First-principles data

compound	case	method	remark	result
OH-terminated a-WO3 (4.1 OH/nm²) as a model for tungsten native oxide	reaction OH* + Hacac → acac* + H2O (Hacac = acetylacetone (enol)), 1.46 nm² surface unit cell, gas-phase pressure of 10 Pa	transition-state theory on rev-vdW-DF2//r2SCAN+rVV10	this method missed its lab check on sticking probabilities; one patch of a glass that a learned potential made; with estimated vibrations	Arrhenius activation energy of the reaction from the adsorbed state (250 °C) 1.28 eV; log10 of the rate constant of the reaction from the adsorbed state in s⁻¹ (250 °C) 0.7; log10 of the reaction probability per collision (250 °C) -10.5
a-Si3N4 with 4.3 NH2/nm² and 4.3 NH/nm²	reaction N-H* + HfCp2Me2 → N-Hf(C5H5)2Me* + CH4 (HfCp2Me2 = bis(cyclopentadienyl)dimethylhafnium) at a full inhibitor layer of acetylacetone (enol) (bound by Hacac + NH2* → C5H7O2* + NH3; 3.4 per nm²), less one molecule per cell,, 1.16 nm² surface unit cell, gas-phase pressure of 10 Pa	transition-state theory on HSE06-D3(BJ)//r2SCAN+rVV10	not checked against measurements; its edge-sharing tetrahedra may be unusually reactive; one patch of a glass that a learned potential made; the slab has a lower form; with estimated vibrations	Arrhenius activation energy of the reaction from the adsorbed state (250 °C) 2.76 eV; log10 of the rate constant of the reaction from the adsorbed state in s⁻¹ (250 °C) -15.7; log10 of the reverse rate constant in s⁻¹ (250 °C) -3.0; log10 of the reaction probability per collision (250 °C) -26.9
amorphous SiO2 with 4.1 OH per nm²	reaction [C4H7O2]* + HfCl4 → Cl* + [C4H7O2]HfCl3 at a full inhibitor layer of butanoic acid (bound by nPrCOOH + OH* → C4H7O2* + H2O; 3.4 per nm²), 1.45 nm² cell, gas at 10 Pa	transition-state theory on HSE06-D3(BJ)//r2SCAN+rVV10	not checked against measurements; an unconfirmed saddle; one patch of a glass that a learned potential made; the slab has a lower form; with estimated vibrations	Arrhenius activation energy of the reaction from the adsorbed state (250 °C) 1.61 eV; log10 of the rate constant of the reaction from the adsorbed state in s⁻¹ (250 °C) -2.4; log10 of the reverse rate constant in s⁻¹ (250 °C) 1.3; log10 of the reaction probability per collision (250 °C) -4.4
clean (100) surface of TiN	reaction pyrrole → C4H4N* + H* (by C-H scission, on the surface's metal atoms), 1.16 nm² surface unit cell, gas-phase pressure of 10 Pa	transition-state theory on rev-vdW-DF2//r2SCAN+rVV10	this method missed its lab check on sticking probabilities; with estimated vibrations	Arrhenius activation energy of the reaction from the adsorbed state (250 °C) 1.56 eV; log10 of the rate constant of the reaction from the adsorbed state in s⁻¹ (250 °C) -2.3; log10 of the reverse rate constant in s⁻¹ (250 °C) 6.0; log10 of the reaction probability per collision (250 °C) -13.0
2×1 reconstruction of Si(100) with one NH2 and one H coadsorbed on each dimer and NH2 at the same end of every dimer in a row	reaction aniline → NHPh* + H* (by N-H scission, opening one of the surface's Si-Si bonds), 1.18 nm² surface unit cell, gas-phase pressure of 10 Pa	transition-state theory on optB88-vdW//r2SCAN+rVV10	r2SCAN+rVV10 missed its lab check on sticking probabilities; the saddle covers only part of the step	Arrhenius activation energy of the reaction from the adsorbed state (250 °C) 1.18 eV; log10 of the rate constant of the reaction from the adsorbed state in s⁻¹ (250 °C) -0.2; log10 of the reverse rate constant in s⁻¹ (250 °C) -0.3; log10 of the forward rate per site in s⁻¹, ignoring the reverse reaction (250 °C) -6.4
amorphous Al2O3 with 7.2 OH per 100 Å² of surface	reaction O-H* + MoO2Cl2 → O-MoO2Cl* + HCl at a full inhibitor layer of 1,2,4-triazole (bound by triazole + OH* → C2H2N3* + H2O; 2.7 per nm²), less one molecule per cell,, 1.11 nm² surface unit cell, gas-phase pressure of 10 Pa	transition-state theory on rev-vdW-DF2//r2SCAN+rVV10	not checked against measurements; one patch of a glass that a learned potential made; the slab has a lower form; with estimated vibrations	Arrhenius activation energy of the reaction from the adsorbed state (400 °C) 0.65 eV; log10 of the rate constant of the reaction from the adsorbed state in s⁻¹ (400 °C) 8.3; log10 of the reaction probability per collision (400 °C) -0.1
bare W(110)	reaction Hf(NMe2)4 → C8H23HfN4* + H* (by C-H scission; Hf(NMe2)4 = tetrakis(dimethylamido)hafnium) at a full inhibitor layer of CF3COOH (bound by CF3COOH → C2OF3* + O* + ½ H2; 3.4 per nm²), less one molecule per cell,, 1.48 nm² cell, gas at 10 Pa	transition-state theory on optB88-vdW//r2SCAN+rVV10	not checked against measurements; the adsorbed precursor is ionized, so this holds only at about one per cell; with estimated vibrations	Arrhenius activation energy of the reaction from the adsorbed state (250 °C) 0.06 eV; log10 of the rate constant of the reaction from the adsorbed state in s⁻¹ (250 °C) 7.9
hydroxylated m-ZrO2(-111) with 4.5 bridging OH/nm²	reaction O-H* + HfCl4 → O-HfCl3* + HCl at a full inhibitor layer of aniline (bound by aniline + OH* → C6H6N* + H2O; 2.3 per nm²), less one molecule per cell,, 1.33 nm² surface unit cell, gas-phase pressure of 10 Pa	transition-state theory on ωB97M-V//r2SCAN+rVV10	not checked against measurements; from a constrained structure, not a true saddle; the true top may be higher; with estimated vibrations	Arrhenius activation energy of the reaction from the adsorbed state (250 °C) 1.10 eV; log10 of the rate constant of the reaction from the adsorbed state in s⁻¹ (250 °C) 2.5; log10 of the reaction probability per collision (250 °C) 0.0
amorphous HfO2 with 6.7 OH per 100 Å² of surface	reaction C3H9OSi* + H2O → C3H10OSi + OH* at a full inhibitor layer of (dimethylamino)trimethylsilane (bound by SiMe3(NMe2) + H* → SiC3H9* + C2H7N; 2.5 per nm²), 1.19 nm² surface unit cell, gas-phase pressure of 10 Pa	transition-state theory on r2SCAN+rVV10	this method missed its lab check on layers' densities and losses; one patch of a glass that a learned potential made	Arrhenius activation energy of the reaction from the adsorbed state (250 °C) 0.97 eV; log10 of the prefactor of the reaction from the adsorbed state in s⁻¹ (250 °C) 12.4; log10 of the rate constant of the reaction from the adsorbed state in s⁻¹ (250 °C) 3.1; log10 of the reverse rate constant in s⁻¹ (250 °C) 9.4; Arrhenius activation energy of desorption of the gaseous product (250 °C) 0.56 eV; log10 of the prefactor of desorption of the gaseous product in s⁻¹ (250 °C) 17.2
bare copper(111)	reaction HfCp2Cl2 → Hf(C5H5)2Cl* + Cl* (HfCp2Cl2 = dichlorobis(cyclopentadienyl)hafnium) at a full inhibitor layer of butanethiol (bound by BuSH → C4H9S* + ½ H2; 6.1 per nm²), less one molecule per cell,, 1.48 nm² surface unit cell, gas-phase pressure of 10 Pa	transition-state theory on rev-vdW-DF2//r2SCAN+rVV10	not checked against measurements; a surface atom is drawn up, over an unknown barrier; an unconfirmed saddle; its electronic state is in doubt; the inhibitors move aside, over an unknown barrier; with estimated vibrations	Arrhenius activation energy of the reaction from the adsorbed state (250 °C) 2.42 eV; log10 of the rate constant of the reaction from the adsorbed state in s⁻¹ (250 °C) -10.7; log10 of the forward rate per site in s⁻¹, ignoring the reverse reaction (250 °C) -20.2
amorphous Ta2O5 with 4.7 OH per 100 Å² of surface	reaction O-H* + Ru(PhEt)(Et-chd) → O-Ru(PhEt)(Et-chd·H)* (Ru(PhEt)(Et-chd) = (1-ethyl-1,4-cyclohexadiene)(ethylbenzene)ruthenium), 1.27 nm² surface unit cell, gas-phase pressure of 10 Pa	transition-state theory on r2SCAN+rVV10	this method missed its lab check on sticking probabilities; a lower path may exist; a structure isn't fully relaxed; one patch of a glass that a learned potential made; the slab has a lower form; with estimated vibrations	Arrhenius activation energy of the reaction from the adsorbed state (250 °C) 0.59 eV; log10 of the prefactor of the reaction from the adsorbed state in s⁻¹ (250 °C) 11.7; log10 of the rate constant of the reaction from the adsorbed state in s⁻¹ (250 °C) 6.0; log10 of the forward rate per site in s⁻¹, ignoring the reverse reaction (250 °C) 4.0
bare ruthenium(0001)	reaction HfCp(NMe2)3 → C11H22HfN3* + H* (by C-H scission; HfCp(NMe2)3 = (cyclopentadienyl)tris(dimethylamido)hafnium) at a full inhibitor layer of benzaldehyde (bound by benzaldehyde → C7H5O* + ½ H2; 2.5 per nm²), less one molecule per cell,, 1.57 nm² surface unit cell, gas-phase pressure of 10 Pa	transition-state theory on optB88-vdW//r2SCAN+rVV10	not checked against measurements; an unconfirmed saddle; with estimated vibrations	Arrhenius activation energy of the reaction from the adsorbed state (250 °C) 0.62 eV; log10 of the rate constant of the reaction from the adsorbed state in s⁻¹ (250 °C) 2.3; log10 of the reverse rate constant in s⁻¹ (250 °C) 9.4; log10 of the reaction probability per collision (250 °C) -5.6
bare molybdenum(110)	reaction HfCl4 → HfCl3* + Cl* at a full inhibitor layer of acetylacetone (enol) (bound by Hacac → C5H7O2* + ½ H2; 3.3 per nm²), less one molecule per cell,, 1.54 nm² surface unit cell, gas-phase pressure of 10 Pa	transition-state theory on rev-vdW-DF2//r2SCAN+rVV10	not checked against measurements; with estimated vibrations	Arrhenius activation energy of the reaction from the adsorbed state (250 °C) 0.14 eV; log10 of the rate constant of the reaction from the adsorbed state in s⁻¹ (250 °C) 11.7; log10 of the reverse rate constant in s⁻¹ (250 °C) 10.7; log10 of the forward rate per site in s⁻¹, ignoring the reverse reaction (250 °C) 4.1
Si0.5Ge0.5(100)-2×1 surface with one hydrogen atom bonded to each end of every dimer	reaction Ge2H6 → GeH2(GeH3)* + H* (opening one of the surface's Si-Ge bonds), 1.22 nm² surface unit cell, gas-phase pressure of 10 Pa	transition-state theory on ωB97M-V//r2SCAN+rVV10	r2SCAN+rVV10 missed its lab check on sticking probabilities; one random arrangement of the alloy; with estimated vibrations	Arrhenius activation energy of the reaction from the adsorbed state (250 °C) 2.17 eV; log10 of the rate constant of the reaction from the adsorbed state in s⁻¹ (250 °C) -8.1; log10 of the reverse rate constant in s⁻¹ (250 °C) -9.4; log10 of the reaction probability per collision (250 °C) -20.0